DFT results

Task: estimate the HSE12s result for Ta<sub>3</sub>NbV (100) in #12 (6.6 Å thick layer) (remark: doubtful: it includes the strain energy of another functional's geometry).
Answer: surface energy γ 2.85 J/m^2

Q: What does HSE06 give for Mg-site Sn in cubic Mg<sub>2</sub>Ge (1-in-32 replacement)?
A: The calculated energy of the lowest unoccupied state relative to the highest occupied state is 0.084 eV.

Task: estimate the r2SCAN+rVV10 result for Si-site Li in Heusler-type Mn<sub>3</sub>Si (1-in-8 replacement) (remark: doubtful: the cells may be in different spin or electronic states, so their differences needn't come from the stated change).
Answer: substitutional energy 5.56 eV

Q: What does r2SCAN give for Na-site Hg in NaTlO<sub>2</sub> in #194 (1-in-8 replacement)?
A: The substitutional energy is 2.89 eV.

Task: estimate the HSE06 result for Ga-site Ir in zincblende GaN (1-in-16 replacement) (remark: doubtful: it includes the strain energy of another functional's geometry).
Answer: substitutional energy 5.77 eV

Task: estimate the PBEsol result for a slab model of the (100) surface of AgNiO<sub>2</sub> (thickness: approx. 10 Å, indexing: ordered cell).
Answer: density of states within about 0.2 eV of the Fermi energy 0.514 states/eV per atom, spin polarization near the Fermi level 14.19 % and max. atomic spin moment m<sub>s</sub> 0.533 Bohr magnetons

Q: What does r2SCAN give for Ta-site Sn in Ta<sub>2</sub>GaC MAX phase in #194 (1-in-16 replacement)?
A: The substitutional energy is 4.47 eV.

Task: estimate the r2SCAN result for the (010) surface of MgZn6Ga2 in Immm (11.1 Å film).
Answer: average nearest-neighbour interatomic distance 2.581 Å, geometric slab thickness excluding atomic radii 10.01 Å and minimum nearest-neighbour distance 2.493 Å